Computed values

PdAsTe [P2<sub>1</sub>3, No. 198] was studied in r2SCAN meta-GGA, where its calculated E<sub>g</sub> equals 0.0 eV. Na5UO2(HSO4)(SO4)3·H2O [P-1] was studied in r2SCAN+rVV10, where its modulus of elasticity in shear equals 21 GPa and its Young's modulus equals 55 GPa. Within r2SCAN meta-GGA, Sr<sub>2</sub>Mg<sub>2</sub>Al<sub>15</sub> [R-3m, No. 166] is found to have a cell volume per atom of 19 Å3/atom. Within r2SCAN meta-GGA, the (001) surface of AlTaO4 [Pbcn] is found to have an ionization energy of 8.1 eV. The (010) facet of Th<sub>2</sub>Co<sub>2</sub>Tl [Cmmm, No. 65] was studied in r2SCAN meta-GGA, where its NH<sub>3</sub> adsorption energy ΔE<sub>ads</sub> in the molecular state from r2SCAN equals -0.64 eV. Within r2SCAN+U, scheelite SrWO4 [I41/a] is found to have an E<sub>form</sub> of -2.8 eV atom⁻¹. In the lab, it shows a formation enthalpy of -1639.7 kJ/mol (tetragonal, 298 K). K<sub>2</sub>Ga<sub>4</sub>O<sub>7</sub> [P-31m, No. 162] was studied in r2SCAN meta-GGA, where its bulk elastic modulus equals 142 GPa. Within r2SCAN meta-GGA, Zr<sub>2</sub>TaB<sub>6</sub> [P6/mmm, No. 191] is found to have a modulus of elasticity in shear of 230 GPa and a Young's modulus of 536 GPa.